DFT results

Q: What does PBEsol+DMFT give for PtNi in Amm2?
A: The largest lasting moment of a d shell in the paramagnet is 0.463 μB, the largest instantaneous moment of a d shell is 1.066 μB and the mass enhancement of the quasiparticles is 1.812.

Task: estimate the optPBE-vdW result for Cu₁₁Rh in C2/m.
Answer: density of states within about 0.4 eV of the Fermi level 0.399 states/eV per atom

Task: estimate the HSE06 result for Al₃Rh₂ in P3̄m1.
Answer: volume 15.2 Å³ per atom

Q: What does PBEsol give for Zn₂Mg₄STe₅ in P3m1?
A: The formation energy is -0.63 eV per atom.

Q: What does rVV10 give for Al₂TeSe₄ in C2/m (at the lattice parameters of Ga₂TeSe₄)?
A: The hole mass (harmonic mean over directions) is 0.668 m_e.

Task: estimate the LDA result for SnZn₃Co₄ in I4/mmm.
Answer: bulk modulus 201 GPa

Task: estimate the MACE-MPA-0 (machine-learned potential) result for InGaO₃ in P2/m.
Answer: formation energy -1.67 eV per atom

Task: estimate the LDA result for ordered ScHf₀.₅Ti₀.₅RuCo in P4mm.
Answer: magnetic moment 0.00 μB per atom

Task: estimate the PBEsol result for ordered W₁.₅Mo₀.₅CuCo₅ in P4/mmm (P = 5 GPa) (remark: doubtful: a reported test of magnetic order or of stability may not show what is said of it).
Answer: magnetic moment 0.12 μB per atom

Q: What does rVV10 give for ordered InSe₁.₂₅S₀.₇₅ in Cm (Cm ordering, 44% unlike pairs)?
A: The formation energy is -0.40 eV per atom.

Q: What does r2SCAN+SOC give for Sn₂Cr in P6₂22 (biaxially strained by -0.75% in the (0001) plane)?
A: The magnetic moment is 1.02 μB per atom.

Task: estimate the r2SCAN result for HfMnIrGe in F-43m.
Answer: formation energy -0.40 eV per atom

Q: What does r2SCAN give for AlRuCo in P3m1 (at the lattice parameters of CoAgAl) (remark: doubtful)?
A: The shear modulus (Hill average) is 72.92 GPa, the Young's modulus (Hill average) is 179.7 GPa, the elastic constant C11 is 234.9 GPa, the elastic constant C12 is 77.48 GPa, the elastic constant C13 is 45.24 GPa and the elastic constant C33 is 206.7 GPa.

Task: estimate the PBEsol result for Ir₂Sb₅O₁₂ in C2/m (remark: doubtful: the average over energy may be far from the value at the Fermi level itself, and can even change the other way).
Answer: density of states within about 0.4 eV of the Fermi level 0.213 states/eV per atom

Task: estimate the TASK result for InHBrI in P3m1.
Answer: density of states within about 0.4 eV of the Fermi level 0.167 states/eV per atom

Task: estimate the r2SCAN-L result for Al₂GaB₂Sb₅ in R3m.
Answer: formation energy 0.14 eV per atom